Computed values

## (0001)-oriented α-quartz (SiO$_{2}$) with surface fluorine at an areal density of 9.7 atoms/nm², etch step (*O)2SiF2 + COF2(g) → (*O)SiF3 + *OCOF (COF2 breaking the Si-O back bond), supercell cross-section 1.44 nm²
HSE06-D3(BJ)//r²SCAN+rVV10 with a ωB97M-V cluster correction results
remark: r2SCAN+rVV10 missed its lab check on barriers
E$_{a}$ (from the adsorbed state): 2.36 eV
E(TS) − E(separated reactants): 2.14 eV
reverse barrier: 1.48 eV
ΔE‡_overall (maximum of E$_{j}$ − E$_{i}$ with state j after state i): 2.36 eV

## dimerized Si(100)-(2×1) surface saturated with one H atom per dimer atom, reaction Si-H* + SiH2I2 → Si-I* + SiH3I, simulation cell cross-section 1.18 nm²
ωB97M-V//r²SCAN+rVV10 results
remark: r2SCAN+rVV10 missed its lab check on barriers
activation barrier relative to the adsorbed state: 1.56 eV
apparent barrier (transition state vs. separated reactants): 1.06 eV

## otherwise clean silicon (001) surface with (2×1) terraces separated by rebonded SB steps, reaction CH3* + H* → CH4(g) (recombinative desorption) at two neighbouring rebonded atoms at a step's foot (Si-CH3 and Ge-H), periodic surface cell, 4.73 nm²
rev-vdW-DF2//r²SCAN+rVV10 results
remark: r2SCAN+rVV10 missed its lab check on barriers; its electronic state is in doubt; the steps were kept buckled, though a level form with spins is lower in some methods
activation energy: 2.48 eV

## β-phase Si$_{3}$N$_{4}$(0001) covered by 6.0 OH and 6.0 NH per nm², reaction OH* + BuSH → SBu* + H2O (BuSH = butanethiol), simulation cell cross-section 1.50 nm²
rev-vdW-DF2//r²SCAN+rVV10 results
remark: r2SCAN+rVV10 missed its lab check on barriers; the slab has a lower form
activation barrier relative to the adsorbed state: 2.31 eV
apparent barrier (transition state vs. separated reactants): 1.77 eV

## bare TiN(100) surface, reaction butanal → C4H8O* (in which its C bonds to the surface's N), simulation cell cross-section 1.16 nm²
r²SCAN+rVV10 results
remark: this method missed its lab check on barriers; the path was followed in a higher electronic state
activation barrier relative to the adsorbed state: 0.80 eV
apparent barrier (transition state vs. separated reactants): -0.79 eV

## bilayer-stepped 4H-SiC(0001), otherwise H-saturated, reaction SiCl2(g) + CH3* → CH2(SiHCl2)* (insertion in a surface bond) at a surface C atom at a step's edge, with an H-terminated C neighbour, 2.62 nm² supercell
ωB97M-V//r²SCAN+rVV10 results
remark: not checked against measurements
E$_{a}$ from the adsorbed state: 2.39 eV
apparent activation energy (TS relative to the separated reactants): 1.97 eV
reverse barrier: 3.43 eV
overall barrier height, largest energy difference between any state and a later, higher one: 2.39 eV

## bare Pt(111), reaction Mo(NtBu)2(NMe2)2 → C12H29MoN4* + H* (by C-H scission; Mo(NtBu)2(NMe2)2 = bis(tert-butylimido)bis(dimethylamido)molybdenum), 1.07 nm² cell
optB88-vdW//r²SCAN+rVV10 results
remark: r2SCAN+rVV10 missed its lab check on barriers; its electronic state is in doubt
activation barrier relative to the adsorbed state: 0.84 eV
apparent barrier (transition state vs. separated reactants): -2.28 eV

## hydroxylated α-Al$_{2}$O$_{3}$ substrate, (0001) face, bridging OH site density 15.3 nm⁻², reaction O-HfCl3* + H2O → O-HfCl2(OH)* + HCl (co-reactant's ligand exchange; following O-H* + HfCl4 → O-HfCl3* + HCl; the grafted Hf is bonded to one O and two OH of the surface), periodic surface cell, 1.37 nm²
RPBE//r²SCAN+rVV10 results
remark: r2SCAN+rVV10 missed its lab check on barriers
E$_{a}$ from the adsorbed state: 0.60 eV
apparent activation energy (TS relative to the separated reactants): 0.27 eV
reverse activation barrier measured from the adsorbed final state: 0.13 eV
overall energy barrier including desorption (largest rise from any state to a later one): 0.69 eV

## bare AlN(10-10), reaction Hf(NMe2)4 → Hf(NMe2)3* + NMe2* (dissociative adsorption), 0.93 nm² cell
RPBE//r²SCAN+rVV10 results
remark: r2SCAN+rVV10 missed its lab check on barriers; a barrierless path may exist; a higher saddle may lie on the way; a lower path may exist; crowded by its periodic images; the saddle covers only a later part of the step
activation barrier from the start of the path: 0.12 eV
apparent activation energy (TS relative to the separated reactants): -1.64 eV
reverse barrier: 0.17 eV

## clean ruthenium (0001) surface, reaction F* + H* → HF (ligand's removal by adsorbed hydrogen; following HF → F* + H*), periodic surface cell, 1.01 nm²
rev-vdW-DF2//r²SCAN+rVV10 results
remark: not checked against measurements
activation energy: 1.14 eV
reverse activation barrier measured from the adsorbed final state: 0.36 eV

## vitreous TiO$_{2}$, reaction Ti-O + H2 → Ti-H + H-O of one molecule with one Ti-O bond, via the lowest-energy TS located among the bonds studied
r²SCAN+rVV10 results
remark: barely checked against measurements; a learned potential made the glass; probably about 0.2 eV too low, to judge by coupled cluster on molecules; the search is unsure in glasses with a metal; reducing the cations instead may be far more favourable; the attacked bond doesn't fully break; includes the molecule's move from another atom, where it may react more easily
barrier to reaction from the molecule's energetically most favourable state beside the bond: 0.44 eV

## clean (10-10) surface of GaN, reaction Ge (adatom) + Ga (top layer) → Ge (top layer) + Ga (adatom) (an adatom's exchange into the top layer), periodic surface cell, 1.32 nm²
r²SCAN+rVV10 results
remark: not checked against measurements
activation energy: 1.22 eV
reverse barrier: 1.70 eV

## amorphous HfO2 with 6.7 F per nm², ligand transfer F* + SOCl2 → Cl* + SOFCl, which hands Cl to a top Hf atom (originally bonded to 5 F and 1 O), 1.19 nm² cell
rev-vdW-DF2//r²SCAN+rVV10 results
remark: r2SCAN+rVV10 missed its lab check on barriers; a higher saddle may lie on the way; a lower path may exist; one patch of a glass that a learned potential made; the barrier may be largely the molecule's release from another site; the surface is metastable, as it has a lower form
E$_{a}$ from the adsorbed state: 1.11 eV
energy of the transition state relative to the isolated reactants: 0.38 eV
reverse reaction barrier with the products still adsorbed: 0.29 eV
overall barrier including desorption (largest rise from any state to a later one): 1.11 eV

## Cu(111) (clean surface), reaction CHO2* + H2O → HCOOH + OH* at a full inhibitor layer of HCOOH (bound by HCOOH → CHO2* + ½ H2; 6.7 per nm²), simulation cell cross-section 1.48 nm²
optB88-vdW//r²SCAN+rVV10 results
remark: r2SCAN+rVV10 missed its lab check on layers' densities and losses; includes a rearrangement of the surface
activation barrier relative to the adsorbed state: 0.42 eV

## amorphous La2Si2O7, reaction Si-O + H2O → Si-OH + H-O of one molecule with one Si-O bond, at one 1.6 Å bond picked as typical, with the attacked Si bonded to 4 O, and the leaving O to 1 Si and 2 La at angles of 124° and 134° to the bond
r²SCAN on r²SCAN+rVV10 geometries results
remark: barely checked against measurements; a learned potential made the glass; other bonds change too; probably about 0.2 eV too low, to judge by coupled cluster on molecules; the search is unsure in glasses with a metal; the highest of 3 saddles; includes the molecule's move from another atom, where it may react more easily; a higher saddle may lie on the way
barrier to reaction from the molecule's energetically most favourable state beside the bond: 1.63 eV

## hydroxylated hexagonal La$_{2}$O$_{3}$(0001) at a coverage of 10.0 OH per nm², reaction O-H* + AlMe2Cl → O-AlMeCl* + CH4 (first ligand exchange), periodic surface cell, 1.20 nm²
rev-vdW-DF2//r²SCAN+rVV10 results
remark: r2SCAN+rVV10 missed its lab check on barriers; a higher saddle may lie on the way; a lower path may exist
E$_{a}$ from the adsorbed state: 0.91 eV
apparent activation energy (TS relative to the separated reactants): -1.60 eV
reverse activation barrier measured from the adsorbed final state: 2.01 eV

## H-terminated Ge(111) (one H per surface Ge atom), etch step (*Ge)3GeH + H2O(g) + H2O(g) → (*Ge)3Ge(OH) + H2(g) + H2O(g) (H2O replacing H, with a second H2O as the proton's relay), supercell cross-section 1.25 nm²
HSE06-D3(BJ)//r²SCAN+rVV10 with a ωB97M-V cluster correction results
remark: r2SCAN+rVV10 missed its lab check on barriers
E$_{a}$ (from the adsorbed state): 1.97 eV
E(TS) − E(separated reactants): 1.49 eV
E(TS) − E(adsorbed products): 1.82 eV
overall energy barrier (largest increase from any state to a subsequent one, including desorption): 1.97 eV